Calculations on thallium mercury bromide (TlHgBr3) [P2_1/m] with r2SCAN+rVV10 yield a 6s orbital population per Tl atom (occupied states) of 2.0, an occupied Tl 6s band center relative to the valence band maximum of -3.33 eV, a 6p orbital population per Tl atom (occupied states) of 0.8, a 5d orbital population per Hg atom (occupied states) of 9.9, an occupied Hg 5d band center relative to the valence band maximum of -5.88 eV and a 4p orbital population per Br atom (occupied states) of 5.5.

Calculations on In7AlAs8 [F-43m] with r2SCAN+rVV10 yield a 5s orbital population per In atom (occupied states) of 1.0, an occupied In 5s band center relative to the valence band maximum of -5.85 eV, a 5p orbital population per In atom (occupied states) of 1.7, a 3p orbital population per Al atom (occupied states) of 1.7, a 4s orbital population per As atom (occupied states) of 1.5 and an occupied As 4s band center relative to the valence band maximum of -10.65 eV.

With r2SCAN, we obtain for hafnium niobium carbide (HfNb2C3) [Immm] a 5d orbital population per Hf atom (occupied states) of 2.8, a 4d orbital population per Nb atom (occupied states) of 3.8, a 2p orbital population per C atom (occupied states) of 3.3 and a carbon 2p band centre (filled states only, Fermi level at zero) of -4.15 eV.

With r2SCAN+U, we obtain for F1 Mn2 O3 [Cmcm] a 3d orbital population per Mn atom (occupied states) of 4.8, an occupied Mn 3d band center relative to the valence band maximum of -3.98 eV, a 2p orbital population per O atom (occupied states) of 5.0, an occupied O 2p band center relative to the valence band maximum of -3.15 eV, a 2p orbital population per F atom (occupied states) of 5.6 and an occupied F 2p band center relative to the valence band maximum of -5.28 eV.

With r2SCAN, we obtain for LaMgCuAg intermetallic [F-43m] a 4d orbital population per Ag atom (occupied states) of 9.7 and a silver 4d band centre (filled states only, Fermi level at zero) of -5.15 eV.

Calculations on lanthanum silver molybdenum oxide (LaAgMo2O8) [P-3m1] with r2SCAN yield a 4d orbital population per Mo atom (occupied states) of 3.4, an occupied Mo 4d band center relative to the valence band maximum of -4.17 eV, a 2p orbital population per O atom (occupied states) of 4.7 and an occupied O 2p band center relative to the valence band maximum of -2.51 eV.

With r2SCAN, we obtain for PdSi3As2 [P1] a 4p orbital population per As atom (occupied states) of 3.5 and an arsenic 4p band centre (filled states only, Fermi level at zero) of -3.85 eV.

With r2SCAN, we obtain for molybdenum manganese iridium germanide (MoMnIrGe) [F-43m] a 4d orbital population per Mo atom (occupied states) of 5.6, a molybdenum 4d band centre (filled states only, Fermi level at zero) of -2.71 eV, a 3d orbital population per Mn atom (occupied states) of 5.6, a manganese 3d band centre (filled states only, Fermi level at zero) of -2.91 eV, a 5d orbital population per Ir atom (occupied states) of 8.1 and an iridium 5d band centre (filled states only, Fermi level at zero) of -3.62 eV.

With r2SCAN, we obtain for Y3Pd5Ga6 [Pmmn] a 4p orbital population per Ga atom (occupied states) of 2.2 and a gallium 4p band centre (filled states only, Fermi level at zero) of -3.05 eV.

Calculations on C15H8OCl4 [P1] with r2SCAN+rVV10 yield a 3p orbital population per Cl atom (occupied states) of 5.0 and an occupied Cl 3p band center relative to the valence band maximum of -3.53 eV.

With r2SCAN+rVV10, we obtain for In3 S2 Se2 [C2/m] a 5s orbital population per In atom (occupied states) of 1.1, an indium 5s band centre (filled states only, Fermi level at zero) of -6.41 eV, a 5p orbital population per In atom (occupied states) of 1.5, a 4p orbital population per Se atom (occupied states) of 4.5, a selenium 4p band centre (filled states only, Fermi level at zero) of -3.69 eV and a 3p orbital population per S atom (occupied states) of 4.6.

With r2SCAN, we obtain for Mg8Ni intermetallic [I4/mmm] a 3d orbital population per Ni atom (occupied states) of 9.2 and a nickel 3d band centre (filled states only, Fermi level at zero) of -1.52 eV.

With r2SCAN, we obtain for lanthanum germanide (La2Ge3) [P-1] a 5d orbital population per La atom (occupied states) of 2.1, a lanthanum 5d band centre (filled states only, Fermi level at zero) of -2.32 eV, a 4f orbital population per La atom (occupied states) of 0.2, a lanthanum 4f band centre (filled states only, Fermi level at zero) of -1.49 eV, a 4s orbital population per Ge atom (occupied states) of 1.4 and a germanium 4s band centre (filled states only, Fermi level at zero) of -8.22 eV.

With r2SCAN, we obtain for Mg2RhGa3 intermetallic [C2/c] a 4d orbital population per Rh atom (occupied states) of 8.6, a rhodium 4d band centre (filled states only, Fermi level at zero) of -2.60 eV, a 4s orbital population per Ga atom (occupied states) of 1.2, a gallium 4s band centre (filled states only, Fermi level at zero) of -6.43 eV, a 4p orbital population per Ga atom (occupied states) of 2.4 and a gallium 4p band centre (filled states only, Fermi level at zero) of -3.64 eV.

With r2SCAN+rVV10, we obtain for rubidium lithium neptunium sulfide (Rb2LiNp2S6) [C2/m] a 4p orbital population per Rb atom (occupied states) of 6.0, an occupied Rb 4p band center relative to the valence band maximum of -10.70 eV, a 6d orbital population per Np atom (occupied states) of 2.5, a 5f orbital population per Np atom (occupied states) of 3.9, an occupied Np 5f band center relative to the valence band maximum of -1.06 eV and a 3p orbital population per S atom (occupied states) of 4.6.

With r2SCAN+rVV10, we obtain for Cs5 F2 S4 Sb1 [Amm2] a 5p orbital population per Cs atom (occupied states) of 6.0, an occupied Cs 5p band center relative to the valence band maximum of -7.36 eV, a 5s orbital population per Sb atom (occupied states) of 1.3, an occupied Sb 5s band center relative to the valence band maximum of -10.07 eV, a 5p orbital population per Sb atom (occupied states) of 2.5 and an occupied Sb 5p band center relative to the valence band maximum of -5.23 eV.

With r2SCAN, we obtain for C4 Mn17 Si2 [P2_1/m] a 3d orbital population per Mn atom (occupied states) of 5.7, a manganese 3d band centre (filled states only, Fermi level at zero) of -2.75 eV, a 3p orbital population per Si atom (occupied states) of 3.4, a silicon 3p band centre (filled states only, Fermi level at zero) of -4.19 eV, a 2p orbital population per C atom (occupied states) of 3.6 and a carbon 2p band centre (filled states only, Fermi level at zero) of -5.02 eV.

Calculations on Ba(BrO3)2·H2O [C2/c] with r2SCAN yield a 5p orbital population per Ba atom (occupied states) of 6.0, an occupied Ba 5p band center relative to the valence band maximum of -9.68 eV, a 1s orbital population per H atom (occupied states) of 0.4, an occupied H 1s band center relative to the valence band maximum of -6.21 eV, a 4p orbital population per Br atom (occupied states) of 2.4 and an occupied Br 4p band center relative to the valence band maximum of -5.69 eV.

With r2SCAN+rVV10, we obtain for C32H34N4O2 [P-1] a 2p orbital population per C atom (occupied states) of 2.8, an occupied C 2p band center relative to the valence band maximum of -5.66 eV, a 1s orbital population per H atom (occupied states) of 0.6, an occupied H 1s band center relative to the valence band maximum of -5.96 eV, a 2p orbital population per O atom (occupied states) of 4.4 and an occupied O 2p band center relative to the valence band maximum of -3.97 eV.

With r2SCAN+rVV10, we obtain for La6Sb2AsSe3 [C2/m] a 5d orbital population per La atom (occupied states) of 2.0, a 4f orbital population per La atom (occupied states) of 0.2, a lanthanum 4f band centre (filled states only, Fermi level at zero) of -2.18 eV, a 5s orbital population per Sb atom (occupied states) of 1.4, an antimony 5s band centre (filled states only, Fermi level at zero) of -9.22 eV and a 5p orbital population per Sb atom (occupied states) of 3.7.

Calculations on C18H14BrNO2S [P-1] with r2SCAN+rVV10 yield a 2p orbital population per N atom (occupied states) of 3.6, an occupied N 2p band center relative to the valence band maximum of -3.30 eV, a 3p orbital population per S atom (occupied states) of 3.5, an occupied S 3p band center relative to the valence band maximum of -3.55 eV, a 4p orbital population per Br atom (occupied states) of 5.0 and an occupied Br 4p band center relative to the valence band maximum of -2.11 eV.

Calculations on V5Mo6Al intermetallic [Cmmm] with r2SCAN yield a 3d orbital population per V atom (occupied states) of 3.9, a vanadium 3d band centre (filled states only, Fermi level at zero) of -1.58 eV, a 4d orbital population per Mo atom (occupied states) of 5.3, a molybdenum 4d band centre (filled states only, Fermi level at zero) of -2.45 eV, a 3p orbital population per Al atom (occupied states) of 2.4 and an aluminum 3p band centre (filled states only, Fermi level at zero) of -3.00 eV.

Calculations on Ca5Au10Cd2 intermetallic [Cmce] with r2SCAN yield a 5d orbital population per Au atom (occupied states) of 9.8, a gold 5d band centre (filled states only, Fermi level at zero) of -4.59 eV, a 4d orbital population per Cd atom (occupied states) of 10 and a cadmium 4d band centre (filled states only, Fermi level at zero) of -9.21 eV.

With r2SCAN, we obtain for Ru3Rh3Pt intermetallic [P6_3/m] a 4d orbital population per Ru atom (occupied states) of 7.1, a ruthenium 4d band centre (filled states only, Fermi level at zero) of -3.28 eV, a 4d orbital population per Rh atom (occupied states) of 8.1, a rhodium 4d band centre (filled states only, Fermi level at zero) of -3.30 eV, a 5d orbital population per Pt atom (occupied states) of 8.7 and a platinum 5d band centre (filled states only, Fermi level at zero) of -4.59 eV.

Calculations on Y3NiGa2 intermetallic [Pnma] with r2SCAN yield a 4p orbital population per Ga atom (occupied states) of 2.6 and a gallium 4p band centre (filled states only, Fermi level at zero) of -1.68 eV.

With r2SCAN, we obtain for YAu8Al4 intermetallic [I4/mmm] a 4d orbital population per Y atom (occupied states) of 2.1, an yttrium 4d band centre (filled states only, Fermi level at zero) of -3.28 eV, a 5d orbital population per Au atom (occupied states) of 9.6, a gold 5d band centre (filled states only, Fermi level at zero) of -5.21 eV, a 3p orbital population per Al atom (occupied states) of 2.6 and an aluminum 3p band centre (filled states only, Fermi level at zero) of -4.45 eV.

With r2SCAN+rVV10, we obtain for TlAgUTe3 [Cmcm] a 6s orbital population per Tl atom (occupied states) of 1.9, a thallium 6s band centre (filled states only, Fermi level at zero) of -5.21 eV, a 6p orbital population per Tl atom (occupied states) of 1.0, a 4d orbital population per Ag atom (occupied states) of 9.8, a silver 4d band centre (filled states only, Fermi level at zero) of -4.63 eV and a 6d orbital population per U atom (occupied states) of 2.5.

With r2SCAN, we obtain for calcium bismuth tantalum oxide (Ca2BiTaO6) [P2_1/m] a 2p orbital population per O atom (occupied states) of 5.1 and an occupied O 2p band center relative to the valence band maximum of -3.79 eV.

With r2SCAN, we obtain for vanadium ruthenium germanide (V4Ru5Ge) [P4/mmm] a 4p orbital population per Ge atom (occupied states) of 2.7 and a germanium 4p band centre (filled states only, Fermi level at zero) of -5.21 eV.

With r2SCAN, we obtain for La2Mg15In2 [R-3m] a 5p orbital population per In atom (occupied states) of 3.3 and an indium 5p band centre (filled states only, Fermi level at zero) of -2.57 eV.

With r2SCAN, we obtain for scandium ruthenium tin boride (Sc2Ru5SnB2) [P4/mbm] a 5p orbital population per Sn atom (occupied states) of 2.7, a tin 5p band centre (filled states only, Fermi level at zero) of -3.69 eV, a 2p orbital population per B atom (occupied states) of 2.4 and a boron 2p band centre (filled states only, Fermi level at zero) of -3.84 eV.

With r2SCAN, we obtain for bismuth platinum scandium oxide (BiPtScO6) [P4_2nm] a 3d orbital population per Sc atom (occupied states) of 1.1, an occupied Sc 3d band center relative to the valence band maximum of -3.68 eV, a 2p orbital population per O atom (occupied states) of 4.9 and an occupied O 2p band center relative to the valence band maximum of -3.37 eV.